According to DFT-r2SCAN, RuNiAgAl (F-43m) has a density of states within about 0.2 eV of the Fermi energy of 0.984 states/eV per atom and a mean carrier speed at the Fermi energy of 2.960 10⁵ m/s.
At the RPBE level, TiVO4 (Cmmm) (-2% uniaxial strain along [010]) shows a density of states within about 0.2 eV of the Fermi energy of 0.560 states/eV per atom, a spin polarisation of the electronic states near the Fermi level of 99.96 % and a maximum local spin moment of 0.958 Bohr magnetons.
At the DFT-PBEsol level, TaVN2 (Amm2) (+1.6% biaxial strain in the (001) plane) shows a density of states within about 0.2 eV of the Fermi energy of 0.101 states/eV per atom.
At the DFT-r2SCAN level, WVN2 (P4/mmm) (remark: doubtful) shows a density of states within about 0.2 eV of the Fermi energy of 0.700 states/eV per atom and a mean carrier speed at the Fermi energy of 4.592 10⁵ m/s.
According to DFT-r2SCAN, ordered Si2.5Ge0.5C2 (Imm2) (-3% uniaxial strain along [010], other dimensions held) has a density of states within about 0.2 eV of the Fermi energy of 0.067 states/eV per atom and a uniaxial stress (tension positive) of -12.82 GPa.
At the WC level, ZrNbTi2Si4 (Pmm2) (at 10 GPa) shows a density of states within about 0.2 eV of the Fermi energy of 0.516 states/eV per atom.
According to RPBE, B2 CoAl (Pm-3m) (-1% uniaxial strain along [111]) has a density of states within about 0.2 eV of the Fermi energy of 0.457 states/eV per atom, a mean carrier speed at the Fermi energy of 2.974 10⁵ m/s, a strain-induced change in total energy of 1.327 meV atom⁻¹ and a uniaxial stress (tension positive) of -3.388 GPa.
At the DFT-PBE level, Nb6BiSb (Pm-3) (-1% biaxial strain in the (001) plane) (remark: doubtful) shows a density of states within about 0.2 eV of the Fermi energy of 0.443 states/eV per atom.
At the DFT-PBEsol level, Co3Cu3Sn2 (Amm2) (-3% biaxial strain in the (001) plane) shows a density of states within about 0.2 eV of the Fermi energy of 0.922 states/eV per atom, a spin polarisation of the electronic states near the Fermi level of -45.19 %, a maximum local spin moment of 0.852 Bohr magnetons, a strain-induced change in total energy of 21.18 meV atom⁻¹ and a ⟨σ_∥⟩ (tension positive) of -8.836 GPa.
At the DFT-PBEsol level, Pt2Pd2GeV (Pmmm) shows a density of states within about 0.2 eV of the Fermi energy of 0.763 states/eV per atom.
At the DFT-PBE level, VMoC2 (P4/mmm) (+0.75% biaxial strain in the (110) plane) shows a density of states within about 0.2 eV of the Fermi energy of 0.586 states/eV per atom, a mean carrier speed at the Fermi energy of 5.148 10⁵ m/s, a strain-induced change in total energy of 2.436 meV atom⁻¹ and a ⟨σ_∥⟩ (tension positive) of 5.312 GPa.
At the DFT-r2SCAN level, HgSiBi2 (P3m1) shows a density of states within about 0.2 eV of the Fermi energy of 0.470 states/eV per atom and a mean carrier speed at the Fermi energy of 4.634 10⁵ m/s.
According to DFT (LDA), RuNiAl4 (R-3m) has a density of states within about 0.2 eV of the Fermi energy of 0.546 states/eV per atom.
At the DFT-r2SCAN level, ordered Sn0.375Si0.125Ge0.5 (P-43m) (+1.6% biaxial strain in the (001) plane, other dimensions held) shows a density of states within about 0.2 eV of the Fermi energy of 0.019 states/eV per atom.
At the DFT-PBEsol level, NiRu (Pmm2) shows a density of states within about 0.2 eV of the Fermi energy of 1.251 states/eV per atom.
At the DFT-PBE level, Cu6InBi (Pmm2) (+2.4% biaxial strain in the (001) plane) shows a density of states within about 0.2 eV of the Fermi energy of 0.300 states/eV per atom, a strain-induced change in total energy of 5.473 meV atom⁻¹ and a ⟨σ_∥⟩ (tension positive) of 2.338 GPa.
According to AM05, Co2NiSi6 (I4/mmm) has a density of states within about 0.2 eV of the Fermi energy of 0.242 states/eV per atom.
At the DFT-PBEsol level, Pt3Zn3Sn2 (R3m) shows a density of states within about 0.2 eV of the Fermi energy of 0.305 states/eV per atom.
According to DFT-PBE, ditantalum nitride (I41/amd) has a density of states within about 0.2 eV of the Fermi energy of 0.387 states/eV per atom.
According to rev-vdW-DF2, PbSiCSn (R3m) (at 3 GPa) has a density of states within about 0.2 eV of the Fermi energy of 0.305 states/eV per atom.
At the DFT (LDA) level, V2RuFe (P4/mmm) shows a density of states within about 0.2 eV of the Fermi energy of 1.345 states/eV per atom, a mean carrier speed at the Fermi energy of 2.186 10⁵ m/s, a spin polarisation of the electronic states near the Fermi level of 43.08 % and a maximum local spin moment of 1.065 Bohr magnetons.
At the rev-vdW-DF2 level, NiAsSe3 (C2/m) (-1.2% biaxial strain in the (001) plane) shows a density of states within about 0.2 eV of the Fermi energy of 0.622 states/eV per atom, a strain-induced change in total energy of 1.522 meV atom⁻¹ and a ⟨σ_∥⟩ (tension positive) of -0.841 GPa.
According to DFT-r2SCAN, TiAl2 (Cmmm) (+2% uniaxial strain along [010]) has a density of states within about 0.2 eV of the Fermi energy of 0.410 states/eV per atom, a strain-induced change in total energy of 3.765 meV atom⁻¹ and a uniaxial stress (tension positive) of 3.871 GPa.
At the DFT-PBEsol level, RuPt (P4/mmm) shows a density of states within about 0.2 eV of the Fermi energy of 1.339 states/eV per atom and a mean carrier speed at the Fermi energy of 4.839 10⁵ m/s.